[DFT (r2SCAN)] Sr3Nb4O12 (Im-3), substitutional tungsten on the niobium site (W_Nb), 1 in 8 (remark: doubtful): energy of substitution = 2.37 eV
[DFT (r2SCAN)] cassiterite (SnO2), substitutional ruthenium on the tin site (Ru_Sn), 1 in 8: energy of substitution = 2.43 eV
[DFT (r2SCAN)] VHf2TaC4 (R-3m): a-axis lattice constant = 3.171 angstrom, c = 30.88 angstrom
[PET-OMAD-S (machine-learned potential)] Y4HfN5 (I4/m) (remark: without LO-TO splitting): top zone-centre optical mode = 518 cm^-1
[mTASK] Rb2K2OBr2 (I4/mmm), neutral K interstitial, 35-atom cell (remark: doubtful): net μ_spin per cell = 1 Bohr magnetons
[HISS] Y4Au3Zn (P4/mmm): computed band-gap energy = 0.00 eV
[HSE06@PBE] SnGeSSe (P21/m), two-dimensional crystal, 2 layers: conduction band minimum below the vacuum level = 3.69 eV
[hybrid DFT (HSE06)] SrLa2Ni9 (R-3m), neutral strontium on the lanthanum site (Sr_La), 36-atom cell: density of states N(E) averaged over approximately E_F ± 0.4 eV = 0.298 states/eV per atom, spin polarization P close to the Fermi level = 17.53 %, largest atomic spin magnetic moment = 0.671 Bohr magnetons
[DFT (PBEsol)] Ca5Ga (P4/mmm): average volume per atom = 34.6 Å^3/atom
[DFT (r2SCAN)] V3Sn (P4/mmm), neutral vanadium vacancy (Vac_V) (site 1 of 2), 32-atom cell: density of states N(E) averaged over approximately E_F ± 0.4 eV = 0.902 states/eV per atom
[vdW-DF-C09] NiCu7 (P2/m), neutral copper vacancy (V_Cu) (site 2 of 5), 32-atom cell, Ni-rich (remark: doubtful: it includes the strain energy of another functional's geometry): defect formation energy = 1.65 eV
[GFN1-xTB (tight binding)] Ge6Si5C (Pmm2), substitutional indium on the silicon site (In_Si) (site 2 of 5), 1 in 20: density of states N(E) averaged over approximately E_F ± 0.4 eV = 0.123 states/eV per atom